Computed values

Compound & Space group & System & Theory & Wire grid polariser extinction ratio (ER) at 232 nm [dB] & Wire-grid pass-axis transmission (232 nm) [%] \\
\hline
MgNi$_4$O$_8$ & R$\bar{3}$m & gap: HSE06, wavelength: 232, period: 120, width: 36, height: 180 & Meep, on r²SCAN+U with the gap of HSE06 & 23.0 & 29 \\